In the lab, K (Im-3m) shows a Young's modulus of 3.4 GPa. In the lab, K (bcc, Im-3m) shows a shear modulus of 1.3 GPa. With PBE, we obtain for hcp K [P63/mmc] a density of states within about 0.2 eV of the Fermi level of 0.737 states/eV per atom, a shear modulus (Hill average) of 1.29 GPa, a Young's modulus (Hill average) of 3.45 GPa, an elastic constant C11 of 5.74 GPa, an elastic constant C12 of 3.57 GPa and an elastic constant C13 of 1.68 GPa.

With PBE, we obtain for Pb3ZrSn2O9 [Pmm2] (on the lattice of Pb3ZrTi2O9) a mean distance to the nearest neighbour of 2.102 Å and a mean distance from the Sn site to its 5 nearest neighbours of 2.025 Å.